Simulation summary

crystal	symmetry	method	cell volume per atom [Å³/atom]
AlCu3	Pmm2	DFT (PBEsol)	12.0